compound	system	functional	remark	result
amorphous InGaZnO4 cooled from the melt at 270 K/ps	In atom (bonded to 6 O; 2.70 Å from the defect) at interstitial H (charge +1; as a hydroxyl; nearest metals In at 2.5 Å, Zn at 2.5 Å, Zn at 2.7 Å, Zn at 2.7 Å and In at 2.7 Å)	HSE06 on r2SCAN geometries	such values missed their lab check, which had only other elements; a learned potential made the glass	¹¹⁵In quadrupolar coupling constant C_Q -209 MHz
CH3C(C)CH3/Rh(111) adsorption system	-	rev-vdW-DF2	this method missed its lab check	E_form using CH4 gas and H2 gas as references 2.38 eV
B at a subsurface interstitial site of the Co/Si-terminated CoSi(100) surface	1.3 B/nm², most stable site at depth ≤ 2.15 Å	rev-vdW-DF2	a host atom moved far off its site; metastable, as a structure with a displaced host atom lies lower	smallest of the three boron vibration frequencies in the rigid-lattice approximation 333 1/cm; B vib. freq. (fixed host, 2nd highest of 3 modes) 440 1/cm; ν_max(B) (highest of 3 modes, fixed host) 682 1/cm
missing O atom near the interface of amorphous Al2O3 with amorphous InGaZn4O7	at a depth of 1.4 Å in amorphous InGaZn4O7 from interface 2, with 2 In and 2 Zn nearest neighbors	r2SCAN	one site in one model; shallow levels aren't counted; a lower structure may be missing	stable defect charge from VBM to CBM of amorphous InGaZn4O7 2 e